Pb3ZrTiSnO9 (Cm, #8) / AM05 (remark: doubtful: it includes the strain energy of another functional's geometry) / energy relative to the composition-weighted average of Pb3Ti2SnO9 and Pb3Zr2SnO9 in their Cm forms: 1.591 meV/atom